First-principles data

Within DFT (r2SCAN), Li3OsO4 (space group Fdd2) is found to have a maximum altermagnetic splitting ΔE_max of 0.46 eV, an average altermagnetic spin splitting of 0.105 eV and an altermagnetic (AM) stabilisation energy ΔE = min(E_non-AM) − min(EAM) of 46.7 meV per magnetic atom.

FeMoO4 (space group I41md) was studied in r²SCAN+U, where its maximum altermagnetic splitting ΔE_max equals 0.69 eV, its average altermagnetic spin splitting equals 0.123 eV and its altermagnetic (AM) stabilisation energy ΔE = min(E_non-AM) − min(EAM) equals 5.5 meV per magnetic atom.

FeAlO3 (space group R3c) was studied in r²SCAN+U, where its maximum altermagnetic splitting ΔE_max equals 0.26 eV, its average altermagnetic spin splitting equals 0.035 eV and its altermagnetic (AM) stabilisation energy ΔE = min(E_non-AM) − min(EAM) equals 46.3 meV per magnetic atom.

Within r²SCAN+U, CaMn2Cl6 (space group Pnnm) is found to have a maximum altermagnetic splitting ΔE_max of 0.28 eV, an average altermagnetic spin splitting of 0.046 eV and an altermagnetic (AM) stabilisation energy ΔE = min(E_non-AM) − min(EAM) of 1.2 meV per magnetic atom.